First-principles data

Formula	Space group	Case	Theory	Isotropic ¹³C hyperfine coupling constant [MHz]	Dipolar part of the ¹³C hyperfine interaction, (A∥ − A_iso)/2 [MHz]	Atomic spin population (Voronoi partitioning) [electrons]
4H-SiC	P63mc	P on Si's site next to interstitial C, 4H polytype, charge +1, spin 1, on the hexagonal site of Si, about Cs symmetry, nucleus: C with 4 Si at 1.84 to 1.90 Å, 3.67 Å from the atom with the most spin, mean of 2 alike	PBEsol on HSE06 geometries	13.6	1.76	0.036